Simulation summary

Formula	System	Functional	Remark	Result
amorphous ternary oxide containing indium and gallium in a mole ratio of 1 to 2	Ga atom (bonded to 4 O; 3.09 Å from the defect) at an O vacancy holding one H (charge -1; as H on metal; the missing O was bonded to 3 Ga; nearest metals Ga at 1.6 Å, In at 2.2 Å, Ga at 2.3 Å, Ga at 2.9 Å and Ga at 3.4 Å)	DFT (r2SCAN)	such values missed their lab check; a learned potential made the glass; metals trap two of the electrons, and in HSE06 such forms are almost never as stable as charge +1	nuclear quadrupole coupling constant C_Q of ⁷¹Ga 21.4 MHz; asymmetry parameter η of the electric field gradient tensor 0.77
amorphous In-Ga-Zn oxide (In:Ga:Zn = 1:4:1)	Ga atom (bonded to 5 O and 1 H; to 6 O without the defect; 1.93 Å from the defect) at an O vacancy holding one H (charge -1; as H on metal; the missing O was bonded to 1 In and 3 Ga; nearest metals Ga at 1.8 Å, Ga at 2.0 Å, In at 2.5 Å, Ga at 2.5 Å and Ga at 3.1 Å)	HSE06 on r2SCAN geometries	such values missed their lab check; a learned potential made the glass; metals trap two of the electrons, and in HSE06 such forms are almost never as stable as charge +1	nuclear quadrupole coupling constant C_Q of ⁷¹Ga -9.7 MHz
amorphous In-Ga oxide (In:Ga = 1:5)	Ga atom (with a share of the trapped electrons; neighbours O at 1.88, 1.96, 2.02 and 2.06 Å; nearest metal Ga at 2.63 Å; 1.71 Å from the defect) at an O vacancy (charge 0; the missing O was bonded to 3 Ga; nearest metals Ga at 1.5 Å, Ga at 1.7 Å, Ga at 1.9 Å, Ga at 3.6 Å and Ga at 3.6 Å)	DFT (r2SCAN)	such values missed their lab check; a learned potential made the glass	nuclear quadrupole coupling constant C_Q of ⁷¹Ga -14.9 MHz; asymmetry parameter η of the electric field gradient tensor 0.56
amorphous Ga-Zn oxide (Ga:Zn = 2:1)	Ga atom (bonded to 4 O at 1.83 to 1.89 Å), defect-free, quenched sample 4	DFT (r2SCAN)	such values missed their lab check; a learned potential made the glass	nuclear quadrupole coupling constant C_Q of ⁷¹Ga 18.2 MHz; asymmetry parameter η of the electric field gradient tensor 0.50